{"compound": "ZrBi2CaO6", "space_group": "R-3", "method": "MACE-MPA-0 (machine-learned potential)", "bulk elastic modulus [GPa]": 87}
{"compound": "GaZn2Ag", "space_group": "R3m", "method": "PET-MAD-S 1.6 (machine-learned potential)", "bulk elastic modulus [GPa]": 81}
{"compound": "Mo4ZrNb", "space_group": "F-43m", "method": "MACE-MPA-0 (machine-learned potential)", "bulk elastic modulus [GPa]": 193}
{"compound": "InAlBP3", "space_group": "Cm", "method": "PBEsol", "bulk elastic modulus [GPa]": 95}
{"compound": "SnPt5Sb", "space_group": "P4/mmm", "method": "HSE06", "bulk elastic modulus [GPa]": 200}
{"compound": "Zn2Cd2MgSe5", "space_group": "R3m", "method": "PBEsol", "bulk elastic modulus [GPa]": 55}
{"compound": "Ba3SrBi2In2S10", "space_group": "Cm", "method": "PBEsol", "bulk elastic modulus [GPa]": 44}
{"compound": "PdHfTe4", "space_group": "P-3m1", "method": "PBEsol", "bulk elastic modulus [GPa]": 40}
{"compound": "W3Ta2C2N3", "space_group": "P3m1", "method": "PBEsol", "bulk elastic modulus [GPa]": 382}
{"compound": "MoSi5C6", "space_group": "P3m1", "method": "PET-OMAD-S (machine-learned potential)", "bulk elastic modulus [GPa]": 214}
{"compound": "Sn4Al2O11", "space_group": "P-1", "method": "HSE06+D3(BJ)", "bulk elastic modulus [GPa]": 163}
{"compound": "Bi3AuNi", "space_group": "P2_1/m", "method": "MACE-MPA-0 (machine-learned potential)", "bulk elastic modulus [GPa]": 47}
{"compound": "Na2RaSnSe4", "space_group": "I-42m", "method": "PET-MAD-S 1.6 (machine-learned potential)", "bulk elastic modulus [GPa]": 26}
{"compound": "SnIn2S", "space_group": "I-42d", "method": "PET-OMat-S (machine-learned potential)", "bulk elastic modulus [GPa]": 35}
{"compound": "BiAl6Ba2Sb", "space_group": "Amm2", "method": "PBEsol", "bulk elastic modulus [GPa]": 46}
{"compound": "GaCd2AgS4", "space_group": "I-42m", "method": "PET-OMat-S (machine-learned potential)", "bulk elastic modulus [GPa]": 56}
{"compound": "A15 Nb3Sb", "method": "r2SCAN", "bulk elastic modulus [GPa]": 182}
{"compound": "GaMn5", "space_group": "Cmmm", "method": "MACE-MPA-0 (machine-learned potential)", "remark": "doubtful: it relaxed to a cell whose proportions differ from the given one's by over 8%", "bulk elastic modulus [GPa]": 160}
{"compound": "NiAl4Ga", "space_group": "P4/mmm", "method": "PET-OMat-S (machine-learned potential)", "bulk elastic modulus [GPa]": 86}
{"compound": "GaAuSiSe4", "space_group": "I-4", "method": "PBEsol", "bulk elastic modulus [GPa]": 40}
{"compound": "VTi3C4", "space_group": "Pm-3m", "method": "PET-OMAD-S (machine-learned potential)", "bulk elastic modulus [GPa]": 256}
{"compound": "In5P2As3", "space_group": "Cm", "method": "GFN1-xTB (tight binding)", "bulk elastic modulus [GPa]": 58}
{"compound": "Sn3AgSr2", "space_group": "Cm", "method": "PBEsol", "bulk elastic modulus [GPa]": 45}
{"compound": "Al2Lu5YO2", "space_group": "I4/mmm", "method": "MACE-MPA-0 (machine-learned potential)", "bulk elastic modulus [GPa]": 82}